DFT results

crystal  system  method  remark  result
AlN  palladium replacing aluminum (Pd_Al), in its lowest form at each charge  HSE06  not checked against measurements  trap level E_t − E_v (+1/0) 1.15 eV; d(E_T − E_V)/dp, +1/0 level 11 meV/GPa; pressure dependence of the (+1/0) level depth below E_C, d(E_C − E_T)/dP 32 meV/GPa
bare W(110)  N atom (bonded to C and N, and to W of the surface) of intact adsorbed 1,2,4-triazole, coverage 0.88 per nm²  PBEsol ΔSCF on r²SCAN+rVV10 geometries  its lab check passed, but had no case like this  Fermi-referenced N 1s XPS binding energy calibrated to a single measured peak 398.92 eV